Computed values

[r2SCAN ΔSCF] amorphous Ga-Zn oxide (Ga:Zn = 5:1), O atom (neighbours Ga at 1.87 Å (which has 4 O), Ga at 1.92 Å (4 O), Ga at 1.92 Å (4 O); 2.08 Å from the defect) at an O vacancy (charge +2; the missing O was bonded to 4 Ga; nearest metals Ga at 2.0 Å, Ga at 2.1 Å, Ga at 2.3 Å, Ga at 2.4 Å and Ga at 3.6 Å) (remark: not checked against measurements; a learned potential made the glass; without the cell's charged background, about 0.2 eV higher per unit of positive charge): core-level O 1s binding-energy shift (relative to its element's mean in the defect-free film) = 0.84 eV
[HSE06 ΔSCF on r2SCAN geometries] In-Ga-Zn oxide (amorphous, 2:3:1 metal atomic ratio), O atom (of a hydroxyl; neighbours In at 2.19 Å (which has 6 O), In at 2.20 Å (6 O), In at 2.32 Å (5 O); H at 1.005 Å; 1.01 Å from the defect) at interstitial H (charge +1; as a hydroxyl; nearest metals Ga at 2.6 Å, Zn at 2.6 Å, In at 2.7 Å, In at 2.7 Å and In at 2.7 Å) (remark: a learned potential made the glass; the structure isn't a minimum in HSE06; includes a lasting rearrangement of the glass; without the cell's charged background, about 0.2 eV higher per unit of positive charge): core-level O 1s binding-energy shift (relative to its element's mean in the defect-free film) = 0.90 eV
[r2SCAN ΔSCF] amorphous In-Zn oxide (In:Zn = 2:1), O atom (of a hydroxyl; neighbours Zn at 2.06 Å (which has 4 O), In at 2.19 Å (6 O); H at 0.995 Å; 1.0 Å from the defect) at interstitial H (charge -1; as a hydroxyl; nearest metals Zn at 2.4 Å, In at 2.8 Å, In at 2.9 Å, In at 3.0 Å and In at 3.1 Å) (remark: a learned potential made the glass; metals trap two of the electrons, and in HSE06 such forms are almost never as stable as charge +1; without the cell's charged background, about 0.2 eV higher per unit of positive charge): core-level O 1s binding-energy shift (relative to its element's mean in the defect-free film) = 1.12 eV
[r2SCAN ΔSCF] amorphous indium-zinc oxide (1:1 In:Zn), O atom (of a hydroxyl; neighbours Zn at 2.18 Å (which has 5 O), In at 2.24 Å (5 O), In at 2.25 Å (5 O); H at 0.986 Å; 0.99 Å from the defect) at interstitial H (charge +1; as a hydroxyl; nearest metals Zn at 2.3 Å, Zn at 2.3 Å, Zn at 2.6 Å, In at 2.6 Å and In at 2.8 Å) (remark: a learned potential made the glass; without the cell's charged background, about 0.2 eV higher per unit of positive charge): core-level O 1s binding-energy shift (relative to its element's mean in the defect-free film) = 1.20 eV
[HSE06 ΔSCF on r2SCAN geometries] amorphous indium-zinc oxide (1:3 In:Zn), O atom (neighbours Zn at 1.91 Å (which has 4 O), Zn at 1.93 Å (4 O), Zn at 1.97 Å (4 O), In at 2.27 Å (6 O); 3.56 Å from the defect) at an O vacancy holding one H (charge +1; as H on metal; the missing O was bonded to 1 In and 3 Zn; nearest metals In at 1.8 Å, Zn at 2.1 Å, Zn at 2.2 Å, Zn at 2.2 Å and In at 3.3 Å) (remark: not checked against measurements; a learned potential made the glass; without the cell's charged background, about 0.2 eV higher per unit of positive charge): core-level O 1s binding-energy shift (relative to its element's mean in the defect-free film) = -0.32 eV
[PBEsol ΔSCF on r2SCAN geometries] amorphous Al₂O₃ film with W(110) top and bottom electrodes and 6.2 × 10¹⁴ cm⁻² of extra oxygen, O atom (bonded to 3 Al at 1.82 to 1.88 Å; 2.8 Å from the defect's centre; 3.3 Å into the amorphous Al2O3 from the electrode's outer plane) at interstitial O (1.3 Å outside the electrode's outer plane) in a stack (remark: atoms' shifts narrowly missed their lab check; one small model of the interface; the stack has a lower, rebuilt form; the shift's zero is unsure by a few tenths of an eV): core-level O 1s binding-energy shift (relative to the mean line 3 to 5.5 Å from the metal in the amorphous Al2O3 without the defect) = -0.41 eV, initial-state part of the O 1s shift (relative to the mean line 3 to 5.5 Å from the metal in the amorphous Al2O3 without the defect) = -0.25 eV, final-state (screening) part of the O 1s shift (relative to the mean line 3 to 5.5 Å from the metal in the amorphous Al2O3 without the defect) = -0.16 eV
[PBEsol ΔSCF on HSE06+D3(BJ) geometries] a-HfO₂/ML-WSe₂, O atom (bonded to 3 Hf at 2.08 to 2.21 Å; 3.9 Å from the defect's centre; 2.8 Å into the amorphous HfO2 from the interface) at an O vacancy (charge 0; 1.5 Å into the amorphous HfO2 from the interface) in a stack (remark: atoms' shifts narrowly missed their lab check; one small model of the interface): core-level O 1s binding-energy shift (relative to the mean line inside the amorphous HfO2 without the defect) = -0.59 eV, initial-state part of the O 1s shift (relative to the mean line inside the amorphous HfO2 without the defect) = -0.41 eV, final-state (screening) part of the O 1s shift (relative to the mean line inside the amorphous HfO2 without the defect) = -0.18 eV
[PBEsol ΔSCF on HSE06 geometries] HfO₂-on-SiO₂ dielectric stack on the (110) surface of silicon, O atom (bonded to 1 H at 0.98 Å and 2 Si at 1.73 to 1.86 Å; bonded to the added H; 0.8 Å into the amorphous SiO2 from the Si/SiO2 interface at the channel's lower face) at interstitial H (charge +1; 1.5 Å into the amorphous SiO2 from the Si/SiO2 interface at the channel's lower face) in a stack (remark: atoms' shifts narrowly missed their lab check; one small model of the interface): core-level O 1s binding-energy shift (relative to the same atom without the defect) = 2.91 eV, initial-state part of the O 1s shift (relative to the same atom without the defect) = 2.75 eV, final-state (screening) part of the O 1s shift (relative to the same atom without the defect) = 0.16 eV
[HSE06 ΔSCF on r2SCAN geometries] amorphous gallium-zinc oxide (2:1 Ga:Zn), O atom (neighbours Ga at 1.87 Å (which has 4 O), Ga at 1.94 Å (4 O), Zn at 2.06 Å (3 O), Zn at 2.07 Å (5 O); 3.0 Å from the defect) at an O vacancy (charge 0; the missing O was bonded to 2 Ga and 1 Zn; nearest metals Zn at 1.3 Å, Ga at 1.6 Å, Ga at 2.8 Å, Ga at 3.2 Å and Ga at 3.5 Å) (remark: not checked against measurements; a learned potential made the glass; includes a lasting rearrangement of the glass): core-level O 1s binding-energy shift (relative to its element's mean in the defect-free film) = 0.15 eV
[HSE06 ΔSCF] bilayer of a-SiO₂ on top of a-InGaZnO₄, O atom (bonded to 1 O at 1.44 Å and 2 Ga at 1.93 to 2.11 Å; 4.2 Å from the defect's centre; 5.7 Å into the amorphous InGaZnO4 from the other interface) at interstitial O (charge 0; 6.2 Å into the amorphous InGaZnO4 from the interface) in a stack (remark: atoms' shifts narrowly missed their lab check; one small model of the interface; includes a wider rearrangement of the stack; atoms move off their sites): core-level O 1s binding-energy shift (relative to the mean line inside the amorphous InGaZnO4 without the defect) = 2.05 eV
[r2SCAN ΔSCF] ordered Hf₀.₅Zr₀.₅O₂ in #7, complex formed by an Y-for-Zr substitution and a W-for-Hf substitution, polar orthorhombic phase, Hf and Zr in alternate (001) planes, charge +1, atom: O with 1 W at 1.90 Å, 1 Y at 2.22 Å and 1 Zr at 2.23 Å, 1.9 Å from the defect (remark: such values missed their lab check): core-level O 1s binding-energy shift (relative to the same site in the perfect crystal) = 0.62 eV, core-level O 1s binding-energy shift (relative to the mean over O's sites in the perfect crystal) = 0.40 eV, initial-state part of the O 1s shift (relative to the same site in the perfect crystal) = 0.78 eV, final-state (screening) part of the O 1s shift (relative to the same site in the perfect crystal) = -0.16 eV
[PBEsol ΔSCF on r2SCAN geometries] tetragonal hafnium orthosilicate in #141, complex formed by the O vacancy and a Ti-for-Hf substitution, charge 0, atom: O with 1 Si at 1.66 Å, 1 Ti at 2.06 Å and 1 Hf at 2.22 Å, 2.1 Å from the defect (remark: such values missed their lab check): core-level O 1s binding-energy shift (relative to the perfect crystal) = 0.04 eV
[r2SCAN ΔSCF on HSE06 geometries] amorphous HfO2 on amorphous InGaZnO4, O atom (bonded to 1 Ga at 1.85 Å, 1 Zn at 1.96 Å and 1 In at 2.15 Å; 2.6 Å from the defect's centre; 5.2 Å into the amorphous InGaZnO4 from the interface) at an O vacancy (charge 0; 6.3 Å into the amorphous InGaZnO4 from the interface) in a stack (remark: atoms' shifts narrowly missed their lab check; one small model of the interface; includes a wider rearrangement of the stack): core-level O 1s binding-energy shift (relative to the mean line inside the amorphous InGaZnO4 without the defect) = -0.32 eV
[LAK ΔSCF on r2SCAN geometries] amorphous-phase In₂O₃, O atom (neighbours In at 2.16 Å (which has 5 O), In at 2.17 Å (5 O), In at 2.21 Å (5 O), In at 2.22 Å (6 O)), defect-free, quenched sample 6 (remark: not checked against measurements; a learned potential made the glass): core-level O 1s binding-energy shift (relative to its element's mean in the defect-free film) = 0.68 eV
[PBEsol ΔSCF on r2SCAN geometries] rock-salt magnesia, complex formed by a Ti-for-Mg substitution and a B-for-Mg substitution, charge +3, atom: O with 1 Ti at 1.92 Å and 4 Mg at 2.07 to 2.20 Å, 1.9 Å from the defect (remark: such values missed their lab check): core-level O 1s binding-energy shift (relative to the perfect crystal) = 1.25 eV
[r2SCAN ΔSCF] α-quartz GeO2 in P3121, P on Ge's site next to Y on Ge's site, charge 0, atom: O with 1 P at 1.49 Å and 1 Y at 2.20 Å, 1.5 Å from the defect (remark: such values missed their lab check): core-level O 1s binding-energy shift (relative to the perfect crystal) = 0.16 eV, initial-state part of the O 1s shift (relative to the perfect crystal) = -0.44 eV, final-state (screening) part of the O 1s shift (relative to the perfect crystal) = 0.60 eV
[LAK ΔSCF on r2SCAN geometries] amorphous In-Ga oxide (In:Ga = 2:1), O atom (neighbours In at 2.08 Å (which has 5 O), In at 2.11 Å (5 O), In at 2.18 Å (6 O); 2.24 Å from the defect) at an O vacancy (charge +2; the missing O was bonded to 3 In; nearest metals In at 2.2 Å, In at 2.3 Å, In at 2.5 Å, In at 3.4 Å and In at 3.4 Å) (remark: not checked against measurements; a learned potential made the glass; without the cell's charged background, about 0.2 eV higher per unit of positive charge): core-level O 1s binding-energy shift (relative to its element's mean in the defect-free film) = 0.52 eV
[HSE06 ΔSCF on r2SCAN+rVV10 geometries] clean GaAs(110) slab, O atom (bonded to H and C) of intact adsorbed hexafluoroacetylacetone (enol), coverage 0.74 per nm² (remark: not checked against measurements): core-level O 1s binding-energy shift (relative to O bonded to H and C in gaseous Hhfac) = -3.07 eV
[PBEsol ΔSCF on HSE06 geometries] HfO₂ layer on the (0001) surface of GaN, O atom (bonded to 1 Ga at 1.97 Å and 2 Hf at 2.05 to 2.11 Å; 2.3 Å from the defect's centre; 1.0 Å into the amorphous HfO2 from the interface at the Ga face (0001) of GaN) at an O vacancy (charge +2; 2.5 Å into the amorphous HfO2 from the interface at the Ga face (0001) of GaN) in a stack (remark: atoms' shifts narrowly missed their lab check; one small model of the interface): core-level O 1s binding-energy shift (relative to the same atom without the defect) = 0.64 eV, initial-state part of the O 1s shift (relative to the same atom without the defect) = 0.73 eV, final-state (screening) part of the O 1s shift (relative to the same atom without the defect) = -0.09 eV
[HSE06 ΔSCF on r2SCAN geometries] molybdenite (molybdenum(IV) sulfide) in #194, complex formed by an O-for-S substitution and a F-for-S substitution, 2H polytype, at the measured lattice, charge -1, atom: O with 3 Mo at 1.99 to 2.06 Å and 1 F at 2.55 Å, part of the defect (remark: such values missed their lab check): core-level O 1s binding-energy shift (relative to O on S's site at charge 0) = -0.32 eV
[r2SCAN ΔSCF] In-Ga-Zn oxide (amorphous, 1:3:6 metal atomic ratio), O atom (neighbours Ga at 1.84 Å (which has 4 O), Zn at 1.84 Å (3 O), Ga at 1.87 Å (4 O); 3.2 Å from the defect) at an O vacancy (charge +2; the missing O was bonded to 2 Ga and 1 Zn; nearest metals Ga at 1.8 Å, Zn at 1.9 Å, Ga at 2.7 Å, In at 3.1 Å and Zn at 3.1 Å) (remark: not checked against measurements; a learned potential made the glass; without the cell's charged background, about 0.2 eV higher per unit of positive charge): core-level O 1s binding-energy shift (relative to its element's mean in the defect-free film) = 0.77 eV
[LAK ΔSCF on r2SCAN geometries] In-Ga-Zn oxide (amorphous, 10:1:1 metal atomic ratio), O atom (neighbours In at 2.07 Å (which has 5 O), In at 2.12 Å (6 O), In at 2.13 Å (6 O); 2.69 Å from the defect) at interstitial H (charge -1; as H on metal; nearest metals In at 1.8 Å, Ga at 2.3 Å, In at 2.9 Å, In at 2.9 Å and In at 3.7 Å) (remark: not checked against measurements; a learned potential made the glass; usually not the lowest form at this charge; without the cell's charged background, about 0.2 eV higher per unit of positive charge): core-level O 1s binding-energy shift (relative to its element's mean in the defect-free film) = -0.41 eV
[r2SCAN ΔSCF on r2SCAN+rVV10 geometries] Rh(111) (clean surface), O atom (bonded to C; O-C 1.15 Å; one of 2 alike) of intact adsorbed dicobalt hexacarbonyl tert-butylacetylene, coverage 1.01 per nm² (remark: not checked against measurements; partly dissociated, with a bond stretched by over 18%; at best metastable, as a reacted form is lower; a charge-transfer final state, so the main line may lie higher): core-level O 1s binding-energy shift (relative to O bonded to C in gaseous CCTBA, after adding the adsorbate-free surface's work function) = -2.25 eV, final-state (screening) part of the O 1s shift (relative to O bonded to C in gaseous CCTBA, after adding the adsorbate-free surface's work function) = -2.10 eV
[r2SCAN ΔSCF on r2SCAN+rVV10 geometries] hydroxylated rutile SnO2(110), with 4.7 terminal OH and 4.7 bridging OH per nm², O atom (in HO2; bonded to H and O; accepting an H bond from O, donating an H bond to O) of the adsorbed product of the step OH* + H2O2 → OOH* + H2O, coverage 0.78 per nm² (remark: not checked against measurements; the product may have lower forms): core-level O 1s binding-energy shift (relative to O bonded to H and O in gaseous H2O2) = -2.39 eV, initial-state part of the O 1s shift (relative to O bonded to H and O in gaseous H2O2) = 0.07 eV, final-state (screening) part of the O 1s shift (relative to O bonded to H and O in gaseous H2O2) = -2.46 eV
[LAK ΔSCF on r2SCAN geometries] In-Ga-Zn oxide (amorphous, 1:2:1 metal atomic ratio), O atom (neighbours Ga at 1.85 Å (which has 4 O), Zn at 1.92 Å (4 O), In at 2.06 Å (4 O); 3.03 Å from the defect) at an O vacancy (charge 0; the missing O was bonded to 1 In, 1 Ga and 1 Zn; nearest metals Ga at 1.7 Å, Zn at 1.7 Å, In at 2.9 Å, Ga at 3.1 Å and Ga at 3.2 Å) (remark: not checked against measurements; a learned potential made the glass; includes a lasting rearrangement of the glass): core-level O 1s binding-energy shift (relative to its element's mean in the defect-free film) = 0.61 eV
[HSE06 ΔSCF on r2SCAN geometries] In-Ga-Zn oxide (amorphous, 4:1:1 metal atomic ratio), O atom (neighbours In at 2.03 Å (which has 4 O), Zn at 2.07 Å (5 O), In at 2.08 Å (5 O); 2.81 Å from the defect) at an O vacancy (charge 0; the missing O was bonded to 4 In; nearest metals In at 2.0 Å, In at 2.1 Å, In at 2.5 Å, In at 2.7 Å and Ga at 3.4 Å) (remark: not checked against measurements; a learned potential made the glass): core-level O 1s binding-energy shift (relative to its element's mean in the defect-free film) = 0.14 eV
[HSE06 ΔSCF on r2SCAN geometries] monoclinic zirconium oxide in #14, Au-for-Zr substitution, charge -1, atom: O with 1 Au at 1.96 Å and 2 Zr at 2.05 to 2.22 Å, 2.0 Å from the defect (remark: such values missed their lab check): core-level O 1s binding-energy shift (relative to the same site in the perfect crystal) = 0.20 eV, core-level O 1s binding-energy shift (relative to the mean over O's sites in the perfect crystal) = -0.05 eV
[r2SCAN ΔSCF] amorphous indium-zinc oxide (1:5 In:Zn), O atom (neighbours Zn at 1.96 Å (which has 4 O), Zn at 2.01 Å (5 O), Zn at 2.06 Å (5 O), In at 2.11 Å (4 O); 2.49 Å from the defect) at interstitial H (charge -1; as H on metal; nearest metals Zn at 1.7 Å, In at 1.9 Å, Zn at 2.7 Å, Zn at 2.8 Å and Zn at 3.0 Å) (remark: not checked against measurements; a learned potential made the glass; usually not the lowest form at this charge; includes a lasting rearrangement of the glass; without the cell's charged background, about 0.2 eV higher per unit of positive charge): core-level O 1s binding-energy shift (relative to its element's mean in the defect-free film) = -0.45 eV
[HSE06 ΔSCF on r2SCAN geometries] amorphous indium-zinc oxide (5:1 In:Zn), O atom (neighbours In at 2.08 Å (which has 5 O), Zn at 2.11 Å (4 O), In at 2.20 Å (5 O), In at 2.36 Å (6 O); 2.85 Å from the defect) at an O vacancy (charge 0; the missing O was bonded to 2 In and 1 Zn; nearest metals Zn at 1.7 Å, In at 2.1 Å, In at 2.5 Å, Zn at 2.7 Å and In at 3.0 Å) (remark: not checked against measurements; a learned potential made the glass; it may ionize in a larger cell): core-level O 1s binding-energy shift (relative to its element's mean in the defect-free film) = 0.25 eV
[HSE06 ΔSCF on r2SCAN+rVV10 geometries] bare GaN(10-10), O atom (bonded to H and C, and to Ga of the surface; donating an H bond to N) of intact adsorbed iPrOH, coverage 1.01 per nm² (remark: not checked against measurements; at best metastable, as a reacted form is lower): core-level O 1s binding-energy shift (relative to O bonded to H and C in gaseous iPrOH) = -1.04 eV
[r2SCAN ΔSCF on r2SCAN+rVV10 geometries] hydroxylated α-Al₂O₃(0001) surface with 15.3 bridging OH groups per nm², O atom (in C4H10AlO4; bonded to 2 O) of the adsorbed product of the step O-AlMe(OiPr)* + O3 → O-Al(OiPr)(OOOMe)* (earlier: AlMe2(OiPr) monomer binds at O-H and loses Me as CH4), coverage 0.73 per nm² (remark: not checked against measurements; the product may have lower forms; less sure, as electrons probably drifted into a level that the hole pulls down): core-level O 1s binding-energy shift (relative to O bonded to 2 O in gaseous O3) = -8.60 eV, final-state (screening) part of the O 1s shift (relative to O bonded to 2 O in gaseous O3) = -2.39 eV
[r2SCAN ΔSCF] O-enriched TiN(001)/monoclinic ZrO₂(010)/TiN(001) heterostructure (O excess of 5.5 nm⁻²), O atom (bonded to 3 Zr at 2.02 to 2.12 Å; 3.5 Å from the defect's centre; 4.2 Å into the monoclinic ZrO2(010) from the electrode's outer plane) at interstitial F (2.1 Å into the monoclinic ZrO2(010) from the electrode's outer plane) in a stack (remark: atoms' shifts narrowly missed their lab check; one small model of the interface; includes a wider rearrangement of the stack; the shift's zero is unsure by a few tenths of an eV): core-level O 1s binding-energy shift (relative to the mean line 3 to 5.5 Å from the metal in the monoclinic ZrO2(010) without the defect) = -0.18 eV